Calculated properties

We ran DFT (PBEsol) on TlCu₂InCl₆ (R-3, #148) (at 1 GPa) and found that its lowest Γ-point phonon frequency excluding acoustic modes (imaginary reported as negative) is 32.79 cm-1. We ran hybrid DFT (HSE06) on Sc4HfZrN4 (C2/m) and found that its bulk modulus B is 169 GPa. When Fe3Rh4Ge (P4/mmm) (at 8 GPa) is calculated with AM05, the total magnetic moment per atom is 1.5 μB per atom. When Ag₃Ga (Pm-3m, #221) (-0.8% biaxial strain in the (111) plane) is calculated with WC+SOC, the near-Fermi-level density of states (DOS, window half-width ≈ 0.2 eV) is 0.318 states/eV per atom and the mean magnitude of the group velocity on the Fermi surface is 11.19 10⁵ m/s. We ran r²SCANh on ZnIn₂TiO₆ (R3, #146) (-4.5% uniaxial strain along [0001]) and found that its calculated electronic band gap is 3.7 eV. When Mg₄CoNiO₆ (C2/m, #12) is calculated with DFT (r2SCAN), the total magnetic moment per atom is 0.4 μB per atom. We ran DFT-LDA on Hf₂TaNbC₄ (Pmm2, #25) and found that its near-Fermi-level density of states (DOS, window half-width ≈ 0.2 eV) is 0.287 states/eV per atom. When LaCuO₃ (R-3c, #167) (-1.5% biaxial strain in the (10-10) plane) is calculated with SCAN, the near-Fermi-level density of states (DOS, window half-width ≈ 0.2 eV) is 0.252 states/eV per atom. We ran SOGGA11 on Ti₃S₄Se₂ (P3m1, #156) and found that its calculated electronic band gap is 0.0 eV. We ran optB88-vdW on BaSrCdAs₂ (Cmc2₁, #36) and found that its effective mass of electrons is 0.11 m_e. We ran DFT (r2SCAN) on Ga₂AlNP₂ (I-4m2, #119) (-1.5% uniaxial strain along [001]) and found that its calculated direct band gap is 1.188 eV. We ran PET-MAD-S 1.6 (machine-learned potential) on RhZn₂Ga (P4/mmm, #123) and found that its G_Hill is 42.41 GPa, its Young's modulus E in the Hill approximation is 114.6 GPa, its single-crystal elastic constant C11 is 159.8 GPa, its single-crystal elastic constant C12 is 125.4 GPa, its single-crystal elastic constant C13 is 107.5 GPa and its single-crystal elastic constant C33 is 160.6 GPa. When VPtGe (P2₁/m, #11) (+1.5% biaxial strain in the (100) plane) is calculated with rVV10, the near-Fermi-level density of states (DOS, window half-width ≈ 0.2 eV) is 0.580 states/eV per atom. We ran DFT (PBEsol) on ScMnFeCo₃ (R3m, #160) and found that its heat of formation is -0.1 eV atom⁻¹. When Cd₂HgZnSe₃S (Pmm2, #25) (+1.2% biaxial strain in the (001) plane) is calculated with DFT (r2SCAN), the volume is 27 A^3/atom. When InGaS₂ (R3m, #160) is calculated with rev-vdW-DF2, the single-crystal elastic constant C13 is 11.55 GPa, the single-crystal elastic constant C33 is 33.81 GPa, the single-crystal elastic constant C44 is 9.71 GPa and the Poisson's ratio (Hill) is 0.253. When LuNbSe4 (P2/c) is calculated with PBEsol+DMFT, the largest lasting magnetic moment of any d shell in the paramagnetic regime is 0.055 μB and the highest instantaneous on-site magnetic moment of the d electrons is 1.659 μB. We ran DFT (r2SCAN) on BaLaCuO₄ (I4mm, #107) (+1% biaxial strain in the (001) plane) and found that its volume is 14 A^3/atom. We ran PET-OMat-S+D3(BJ) (machine-learned potential) on Rb₂Li₂CaZnSe₄ (C222, #21) (+3.38% shear strain between [010] and [001]) and found that its strain energy E_s is 0.790 meV per atom and its tangential stress is 0.283 GPa. We ran MACE-MPA-0 (machine-learned potential) on Nb5Pd (Cmmm) and found that its lowest Γ-point phonon frequency excluding acoustic modes (imaginary reported as negative) is 99.99 cm-1. We ran mBJ on LiTlCl₂ (Cmcm, #63) and found that its calculated electronic band gap is 4.4 eV. We ran SCAN on RhCuGa₂ (I-4m2, #119) (on the lattice of CoCuGa2) and found that its near-Fermi-level density of states (DOS, window half-width ≈ 0.2 eV) is 0.216 states/eV per atom and its mean magnitude of the group velocity on the Fermi surface is 8.590 10⁵ m/s. We ran DFT (PBEsol) on LuCoH₆ (R-3m, #166) (+0.75% biaxial strain in the (0001) plane) (remark: without LO-TO splitting) and found that its highest optical phonon frequency at Γ is 2008 cm-1. When Nb₄Ni (Fmmm, #69) (at 4 GPa) is calculated with DFT (PBEsol) (remark: without LO-TO splitting), the highest optical phonon frequency at Γ is 259 cm-1. We ran SCAN on AgPd₂Sn (P4mm, #99) and found that its near-Fermi-level density of states (DOS, window half-width ≈ 0.2 eV) is 0.460 states/eV per atom. When galena (PbS) (Fm-3m) (+0.5% uniaxial strain along [110]) is calculated with hybrid DFT (HSE06), the calculated direct band gap is 0.867 eV, the strain energy E_s is 0.138 meV per atom and the σ_uniaxial (tensile > 0) is 0.336 GPa. Measurements on unstrained PbS (rocksalt, Fm-3m) find a smallest direct gap of 0.41 eV (300 K, direct). We ran BEEF-vdW on Ti₃Sn (Pm-3m, #221) (+1.6% biaxial strain in the (001) plane) and found that its near-Fermi-level density of states (DOS, window half-width ≈ 0.2 eV) is 1.507 states/eV per atom, its mean magnitude of the group velocity on the Fermi surface is 1.898 10⁵ m/s, its strain energy E_s is 0.931 meV per atom and its avg. in-plane stress (+ = tension) is 0.421 GPa. We ran r²SCANh on SnSi₂ (I4₁/amd, #141) (-2.25% biaxial strain in the (001) plane) (remark: doubtful) and found that its calculated direct band gap is 0.778 eV. When Rb₂TiF₄Cl₂ (C2/m, #12) is calculated with DFT (r2SCAN) (remark: doubtful: two programs disagree under PBEsol), the unit-cell parameter a is 12.10 Å. When Zn₃BiI₃ (Pm, #6) is calculated with DFT-LDA, the calculated direct band gap is 0.266 eV. When AlB2-type hafnium diboride (P6/mmm, #191) is calculated with DFT (PBEsol), the ρ_ph(300 K) in the ab plane is 4.431 μΩ cm, the c-axis electron-phonon resistivity at 300 K is 5.505 μΩ cm, the λ_e-ph is 0.122 and the electronic MFP λ_e (T = 300 K) is 48.56 nm. When it is measured, the resistivity is 9 μΩ cm (hexagonal) and the resistivity is 10.6 μΩ cm (298 K, probably sintered sample). We ran DFT-LDA on Cd4S3Te (Amm2) and found that its heat of formation is -0.6 eV atom⁻¹.